HZO (HfZrO₄) [No. 65] (+3% biaxial (001) strain at constant perpendicular cell length) was studied in PBE0@PBE, where its theoretical smallest direct gap equals 6.185 eV.
Within DFT (PBEsol), Ga₃InAs₄ [No. 38] (biaxial ε∥ = +3%, (001) plane) is found to have an energy difference ΔE with respect to the unstrained lattice of 11.94 meV/atom and an average in-plane stress (tensile positive) of 2.642 GPa.
MoTiS₂Se₂ [No. 156] (in the WMoS₂Se₂ lattice) was studied in PBE+D3(BJ), where its mean nearest-neighbour distance equals 2.436 Å and its average Ti-site bond length (6 nearest neighbors) equals 2.457 Å.
Within MACE-MPA-0 (machine-learned potential), Sn₂LaNaO₆ [No. 12] is found to have an arithmetic mean of the Voigt and Reuss shear moduli of 27.20 GPa, a Young's modulus (Voigt–Reuss–Hill average) of 68.46 GPa, an isotropic Poisson ratio (VRH) of 0.259, an isotropic aggregate VP of 4.263 km s⁻¹, a S-wave velocity of the polycrystalline material of 2.433 km s⁻¹ and an elastic-constant Debye temperature TD of 307.7 K.